{"formula": "tetragonal Cr5GaSi2", "sg": "#140", "xc": "r2SCAN meta-GGA", "average volume per atom [Å3/atom]": 13}
{"formula": "orthorhombic InAcO3", "sg": "#62", "xc": "HSE06 hybrid DFT", "computed band gap Eg [eV]": 3.9}
{"formula": "orthorhombic Ni2SiO4 (nickel orthosilicate)", "sg": "#65", "xc": "r²SCAN+U", "net magnetic moment μ [μB/atom]": 0.0}
{"formula": "HfIr2B2", "sg": "Fddd", "xc": "r2SCAN meta-GGA", "crystallographic density Dx [g/cm3]": 14.28, "energy relative to the most stable decomposition products [meV/atom]": 218, "cohesive energy per atom [eV/atom]": 7.17, "Fermi-level density of states [per eV per atom]": 0.43}
{"formula": "hexagonal AgNbS2", "sg": "#194", "xc": "HSE06 hybrid DFT", "computed Eg (direct) [eV]": 0.97}
{"formula": "TaVO4", "sg": "I41md", "xc": "r²SCAN+U", "crystallographic density Dx [g/cm3]": 7.38, "energy relative to the most stable decomposition products [meV/atom]": -49}
{"formula": "orthorhombic ScMg5Cu3", "sg": "#21", "xc": "r2SCAN meta-GGA", "average volume per atom [Å3/atom]": 18}
{"formula": "tetragonal Cs2AgZnF6", "sg": "#136", "xc": "r2SCAN meta-GGA", "crystallographic density Dx [g/cm3]": 5.53, "cohesive energy per atom [eV/atom]": 3.51}
{"formula": "orthorhombic NaCN (sodium cyanide)", "sg": "#44", "xc": "r²SCAN+rVV10", "crystallographic density Dx [g/cm3]": 1.75, "energy relative to the most stable decomposition products [meV/atom]": 210, "cohesive energy per atom [eV/atom]": 4.84, "experiment": "NaCN (cubic, Fm-3m): density 1.6 g/cm³"}
{"formula": "orthorhombic RbNaCu2O4", "sg": "#65", "xc": "a learned potential, harmonic, on a structure that the potential relaxed and DFT didn't", "minimum optical mode frequency at Γ from a machine-learning force field (MLFF, imaginary modes negative) [cm-1]": 37, "highest zone-centre mode wavenumber from an ML force field neglecting LO/TO splitting [cm-1]": 711, "MLIP-predicted frequency of the softest cell-doubling mode (negative for an unstable mode) [cm-1]": 23, "MLIP minimum phonon frequency ω_min (negative if imaginary, otherwise 0) [cm-1]": 0, "maximum phonon frequency (machine-learning potential) [cm-1]": 743, "average phonon frequency from a machine-learning interatomic potential [cm-1]": 328}
{"formula": "triclinic BaGa2SiS6", "sg": "#1", "xc": "r²SCAN+rVV10", "average volume per atom [Å3/atom]": 23}
{"formula": "tolovkite (IrSbS)", "sg": "P213", "xc": "r²SCAN, on the structure from r²SCAN", "optical relative permittivity at the r²SCAN level": 14.60}